compound & case & method & substitution energy [eV] \\
\hline
γ-MnP$_{4}$ & substitutional Fe on the Mn site (Fe$_\text{Mn}$) (site 2 of 2), sublattice concentration 1/8 & r2SCAN+rVV10 & 0.4 \\